Computed values

Formula, Space group, Functional, Absorption cross section per unit volume of a small sphere in water from 400 to 700 nm [μm²/μm³], Absorption cross section per unit volume of a small sphere in water from 700 to 1350 nm [μm²/μm³]
Sc₆RhTe₂, "P6̄2m, #189", r²SCAN, 19, 6.1
Ti3Pd3GeSi2, P-62m, r²SCAN, 15, 3.9
Y₅ScIr₆, "Cmmm, #65", r²SCAN, 25, 4.3
Ca₂Ni₂Si, "Fdd2, #43", r²SCAN, 24, 5.7
LaY₃Au₂, "Pmc2₁, #26", r²SCAN, 22, 5.3
Hf₄C₂SbP, "P6̄m2, #187", r²SCAN, 18, 4.7
ordered Zr₀.₂₅Ti₀.₇₅, "Pmm2, #25", r²SCAN, 12, 3.6
Ta₃ZnC₂, "P6₃/mmc, #194", r²SCAN, 12, 3.6
Y₅NiAg₄, "P4/mmm, #123", r²SCAN, 32, 8.0
Ta3V3Ir2, R32, r²SCAN, 10, 3.0
D019 Zr₃Al, -, r²SCAN, 12, 4.4
Sc₃Zr₂Bi₃, "P6₃/mcm, #193", r²SCAN, 14, 7.2